First-principles data

compound, symmetry, system, method, remark, result
trigonal Ga2AlP2As, "P3m1, No. 156", "neutral P on the As site (next to 1 Al and 3 Ga), cell size N_atoms = 36", DFT (r2SCAN), -, average displacement of first-nearest-neighbor atoms away from the defect site -0.061 Å; greatest distance moved by any host atom 0.066 Å
tetragonal Ga4PAs2Bi, "P-4m2, No. 115", -, DFT (r2SCAN), -, volume 24.1 Å³/atom
monoclinic Ga8Al3, "C2/m, No. 12", -, DFT (PBEsol), -, min. optical phonon freq. at Γ (imag. as negative) 42.94 cm-1
monoclinic Hf8CN7, "P2/m, No. 10", "neutral vacancy on the N sublattice (site 3 of 5), cell size N_atoms = 32", DFT (PBEsol), -, density of states within about 0.4 eV of the Fermi energy 0.259 states/eV per atom
triclinic Cd2SiGePAs3, "P1, No. 1", -, vdW-DF-C09, -, enthalpy of formation -0.06 eV per atom
monoclinic ZrTa3Pt2Ge4, "Cm, No. 8", -, SevenNet-0 (machine-learned potential), -, volume 17.3 Å³/atom
monoclinic Zr2TaMoC4, "P2/m, No. 10", -, DFT (PBEsol), -, density of states within about 0.4 eV of the Fermi energy 0.326 states/eV per atom
tetragonal RuSn2, "I4/mcm, No. 140", "Zn substitutional on Sn, 1/16 substitution", DFT (PBEsol), -, density of states within about 0.4 eV of the Fermi energy 0.689 states/eV per atom
orthorhombic FeAl3Si2, "Pbcn, No. 60", "Ge substitutional on Al (10-fold site), 1/12 substitution", DFT (PBEsol), -, substitutional energy 0.57 eV
hexagonal Mo3VSe8, "P-6m2, No. 187", "Ga substitutional on Mo (site 2 of 2), 1/9 substitution", hybrid DFT (HSE06), doubtful: it includes the strain energy of another functional's geometry, substitutional energy 4.44 eV
tetragonal Nb5Ru, "P4/mmm, No. 123", "neutral vacancy on the Nb sublattice (site 3 of 3), cell size N_atoms = 24", hybrid DFT (HSE06), -, density of states within about 0.4 eV of the Fermi energy 0.684 states/eV per atom
InSb-IV, "Cmcm, No. 63", "Mn substitutional on In (site 2 of 2), 1/12 substitution", MACE-MPA-0 (machine-learned potential), -, substitutional energy 0.78 eV
hexagonal HfRhAs, "P-62m, No. 189", "(10-10) face, film thickness 22.9 Å", r2SCAN+D3(BJ)-ATM, -, γ_surf 2.20 J m-2
Y2CoNi3As4, C222, -, hybrid DFT (HSE06), -, density of states within about 0.4 eV of the Fermi energy 0.251 states/eV per atom; spin polarization around the Fermi energy 10.51 %; largest on-site spin moment 1.779 μ_B
YPt2Sn, P63/mmc, "(10-10) surface, 11.7 Å film", SevenNet-l3i5 (machine-learned potential), -, γ_surf 1.28 J m-2
Zr3Ni4Si2, P-62m, "(10-10) surface, 21.8 Å film", DFT (PBEsol), -, work function Φ 3.85 eV